Simulation summary

Q: What does DFT-r2SCAN give for tetragonal Ir4MgSi6 [I-42m]?
A: The average imaginary part of the interband relative permittivity (800–2500 nm) is 13.

Q: What does DFT-r2SCAN give for tetragonal SnRhNiMn [I-4m2]?
A: The average imaginary part of the interband relative permittivity (800–2500 nm) is 11.

Task: estimate the DFT-r2SCAN result for CrNb2Se4 [C2/m].
Answer: average imaginary part of the interband relative permittivity (800–2500 nm) 14

Q: What does DFT-r2SCAN give for tetragonal Au2PdCa [P4/mmm]?
A: The average imaginary part of the interband relative permittivity (800–2500 nm) is 36.

Q: What does DFT-r2SCAN give for tetragonal Rh5HfY2B2 [P4/mbm]?
A: The average imaginary part of the interband relative permittivity (800–2500 nm) is 35.

Task: estimate the DFT-r2SCAN result for orthorhombic AlZn2Pt3Zr3 [Amm2].
Answer: average imaginary part of the interband relative permittivity (800–2500 nm) 32

Q: What does DFT-r2SCAN give for tetragonal CuPtPdTi [I-4m2]?
A: The average imaginary part of the interband relative permittivity (800–2500 nm) is 22.

Task: estimate the DFT-r2SCAN result for Ba3SrAu4 [Im-3m].
Answer: average imaginary part of the interband relative permittivity (800–2500 nm) 8.1

Task: estimate the DFT-r2SCAN result for orthorhombic Rh2YSi4 [Pnma].
Answer: average imaginary part of the interband relative permittivity (800–2500 nm) 21

Task: estimate the DFT-r2SCAN result for monoclinic NiGeTe [P2_1/c].
Answer: average imaginary part of the interband relative permittivity (800–2500 nm) 32

Q: What does DFT-r2SCAN give for Ca3Zn4Ge4 [Immm]?
A: The average imaginary part of the interband relative permittivity (800–2500 nm) is 12.

Task: estimate the DFT-r2SCAN result for orthorhombic PtPd2Ti2 [Cmcm].
Answer: average imaginary part of the interband relative permittivity (800–2500 nm) 30

Q: What does DFT-r2SCAN give for orthorhombic Zn3Pt4Ti [Pmma]?
A: The average imaginary part of the interband relative permittivity (800–2500 nm) is 40.

Task: estimate the DFT-r2SCAN result for tetragonal Au3PdCa4 [I4/mmm].
Answer: average imaginary part of the interband relative permittivity (800–2500 nm) 8.6

Task: estimate the DFT-r2SCAN result for hexagonal GaRhNb [P-6m2].
Answer: average imaginary part of the interband relative permittivity (800–2500 nm) 11

Task: estimate the DFT-r2SCAN result for orthorhombic BiMg4SbN [Cmcm].
Answer: average imaginary part of the interband relative permittivity (800–2500 nm) 16

Q: What does DFT-r2SCAN give for orthorhombic Ru5MgSc6 [Immm]?
A: The average imaginary part of the interband relative permittivity (800–2500 nm) is 36.

Task: estimate the DFT-r2SCAN result for hexagonal Fe2Gd2I [P6_3/mmc].
Answer: average imaginary part of the interband relative permittivity (800–2500 nm) 9.1

Task: estimate the DFT-r2SCAN result for hexagonal Sn2Hf6P [P-62m].
Answer: average imaginary part of the interband relative permittivity (800–2500 nm) 35

Task: estimate the DFT-r2SCAN result for monoclinic Ir2SrSb2 [C2/m].
Answer: average imaginary part of the interband relative permittivity (800–2500 nm) 16

Q: What does DFT-r2SCAN give for orthorhombic AuSr2Si [Amm2]?
A: The average imaginary part of the interband relative permittivity (800–2500 nm) is 15.

Task: estimate the DFT-r2SCAN result for tetragonal Cu2BaSb2 [I4/mmm].
Answer: average imaginary part of the interband relative permittivity (800–2500 nm) 22

Q: What does DFT-r2SCAN give for TaVMn2 [P4/mmm]?
A: The average imaginary part of the interband relative permittivity (800–2500 nm) is 24.

Q: What does DFT-r2SCAN give for LaZrZn4 [P6/mmm]?
A: The average imaginary part of the interband relative permittivity (800–2500 nm) is 26.

Task: estimate the DFT-r2SCAN result for tetragonal Rh3NiTi8 [P4/mmm].
Answer: average imaginary part of the interband relative permittivity (800–2500 nm) 45

Q: What does DFT-r2SCAN give for Ba2Pt2Sn [C2/c]?
A: The average imaginary part of the interband relative permittivity (800–2500 nm) is 25.

Task: estimate the DFT-r2SCAN result for tetragonal MoP [I4_1md].
Answer: average imaginary part of the interband relative permittivity (800–2500 nm) 22

Q: What does DFT-r2SCAN give for monoclinic SnAu7 [C2/m]?
A: The average imaginary part of the interband relative permittivity (800–2500 nm) is 42.

Task: estimate the DFT-r2SCAN result for trigonal WVP2 [P-3m1].
Answer: average imaginary part of the interband relative permittivity (800–2500 nm) 32

Q: What does r²SCAN+rVV10 give for Ba4Pd2Bi5 [P2/m]?
A: The average imaginary part of the interband relative permittivity (800–2500 nm) is 23.

Task: estimate the DFT-r2SCAN result for Ba2PtAu3 [Pmm2].
Answer: average imaginary part of the interband relative permittivity (800–2500 nm) 9.4

Q: What does DFT-r2SCAN give for orthorhombic AlAg2Pd3 [Cmmm]?
A: The average imaginary part of the interband relative permittivity (800–2500 nm) is 27.